Computed values

compound	case	functional	remark	shift of the vacuum level by the adsorbate (relative to the adsorbate-free surface) [eV]
amorphous HfO2 surface at a coverage of 6.7 F atoms per nm²	reacted HF (split into F (on Hf) and H (on O)), 0.84 nm⁻² coverage	r²SCAN on r²SCAN+rVV10 geometries	one small patch, and a learned potential made the glass; the surface is metastable, as it has a lower form; other products may be lower	0.24
β-Si3N4(0001) surface with 6.0 OH and 6.0 NH groups per nm²	reacted Ta(NtBu)(NEt2)3 (turned into C16H40N4Ta (with H from the slab, with no bond to the surface)), 0.67 nm⁻² coverage	r²SCAN on r²SCAN+rVV10 geometries	the surface is metastable, as it has a lower form; other products may be lower	-1.41